## SrPd4In8 in I4/mmm
r2SCAN results
interband ε2 (3 eV): 12
interband ε2 (5 eV): 6.4

## TaNbVO6 in P-31c
r2SCAN+U results
field gradient Vzz (Ta): 2.76 ×10²¹ V/m²
field gradient's asymmetry (Ta): 0.10
quadrupole coupling size (Ta): 212 MHz
highest NQR line (Ta): 45.3 MHz
field gradient Vzz (Nb): -1.63 ×10²¹ V/m²
field gradient's asymmetry (Nb): 0.09

## CsRbCuF4 in Cmcm
r2SCAN results
nearest neighbours (Cu–F): 1.88 Å
nearest neighbours (Rb–F): 2.84 Å
nearest neighbours (Cs–F): 2.97 Å

## TiAuZn6 in P4/mmm
r2SCAN results
plasma frequency: 4.93 eV
rms Fermi velocity: 6.42 ×10⁵ m/s
resistivity times mean free path: 14.5 ×10⁻¹⁶ Ω m²
lowest plasma frequency: 3.59 eV
highest plasma frequency: 5.48 eV
resistivity times mean free path along best axis: 12.4 ×10⁻¹⁶ Ω m²

## Li6Mg3Tl in P21/m
r2SCAN results
absorption of a small sphere in water (400 to 700 nm): 20 μm²/μm³
absorption of a small sphere in water (700 to 1350 nm): 3.6 μm²/μm³

## RbMg2Cd2As3 in R-3m
r2SCAN+rVV10 shifted to the HSE06 gap results
calculated onset above band gap: 0.05 eV
onset of direct absorption at 10 per μm: 2.05 eV
direct absorption at 589 nm: 11 per μm
efficiency of an ideal solar cell 0.5 μm thick by direct absorption: 25.9 %

## C8H9BrN2O4 in P-1
r2SCAN+rVV10 results
electrons per atom (filled shells, C 2p): 2.6
band centre from the valence band top (filled shells, C 2p): -5.51 eV
electrons per atom (filled shells, H 1s): 0.6
band centre from the valence band top (filled shells, H 1s): -6.08 eV
electrons per atom (filled shells, O 2p): 4.4
band centre from the valence band top (filled shells, O 2p): -4.41 eV

## TlInZrCl6 in P-31c
r2SCAN+rVV10 results
electrons per atom (filled shells, Tl 6s): 2.0
band centre from the valence band top (filled shells, Tl 6s): -3.48 eV
electrons per atom (filled shells, Tl 6p): 0.7
electrons per atom (filled shells, In 5s): 1.9
band centre from the valence band top (filled shells, In 5s): -1.61 eV
electrons per atom (filled shells, In 5p): 0.7